formula & case & functional & remark & result \\
\hline
single Mo vacancy at the bcc-Mo(110) surface & in a larger cell of 126 sites, ideal cut & RPBE & not checked against measurements & energy of formation relative to the bulk 1.38 eV \\
gas-phase dissociative ionization e⁻ + RhCp(thf) → Rh(thf) + Cp⁺ + 2 e⁻ & thf: tetrahydrofuran & ωB97M-V//ωB97X-D3(BJ) & not checked against measurements; a ground state's spin is unsure & reaction threshold energy from thermochemistry at 0 K 11.72 eV \\
MoO$_2$(NH)Br$_2$_ads → MoO$_2$Br$_2$_ads + NH_ads on Mo$_2$N(001) (β phase, Mo/N surface termination) & - & RPBE//rev-vdW-DF2 & this method puts whole depositions too far uphill & reaction energy at infinite separation of the adsorbed species -1.05 eV \\
Si-H bond oxidation by aqueous HO$_2$⁻ (SiGe cluster model SiH(GeH$_3$)F-H) & 3 further explicit waters, etchant at 1 mol/L, multistep oxidation & LC-ωPBE-D3(BJ)/SMD//B3LYP-D4 & this method missed its lab check & largest free energy barrier at 25 °C measured from the reactants or any preceding minimum 92.0 kJ/mol; common logarithm of the transition-state theory (TST) rate per bond per second in 1 molar etchant at 25 °C -3.3 \\
tetragonal germanium(IV) oxide & (Va$_\text{O}$ + F$_\text{O}$) complex, in its lowest form at each charge & DD-r²SCAN & not checked against measurements & (+1/0) defect level above the top of the valence band 4.58 eV; pressure coefficient of ε(+1/0) − E$_V$ 33 meV/GPa; pressure dependence of the (+1/0) level depth below E$_C$, d(E$_C$ − E$_T$)/dP 19 meV/GPa \\
clean Ru(0001) surface & reaction C2H3O2* + NH3 → AcOH + NH2* at a full inhibitor layer of acetic acid (bound by AcOH → C2H3O2* + ½ H2; 7.6 per nm²), 1.57 nm² cell, gas at 10 Pa & transition-state theory on r²SCAN+rVV10 & this method missed its lab check on layers' densities and losses; includes a rearrangement of the surface & Arrhenius activation energy of the reaction from the adsorbed state at 250 °C 1.35 eV; log10 of the prefactor of the reaction from the adsorbed state in s⁻¹ at 250 °C 13.9; log k (base 10, k in s⁻¹) for the surface reaction from the adsorbed state at 250 °C 0.8 \\
aqueous [Ce(HO2)(H2O)7]³⁺ & distorted capped square antiprismatic, singlet, ligand bound by 1 O and 1 OH, protonated at coordinated O; ligand, in any protonation state: peroxide & ωB97M-V/SMD//B3LYP-D4 with no outer waters & - & IAO charge on Ce 1.49 e; intrinsic atomic orbital (IAO) charge of the HO$_2$ ligand -0.11 e; average IAO charge per water ligand 0.23 e; IAO charge on the most positive H 0.442 e \\
interstitial H in a stack of monoclinic HfO2(010) between Mo(110) electrodes with 5.6 more O per nm² & 3.3 Å inside the electrode from interface 1, 9.4×10¹³ per cm² & DFT-r2SCAN & one site in one model & distance from the H atom to its nearest bonded neighbour, Mo 1.84 Å; Bader charge on H -0.56 e \\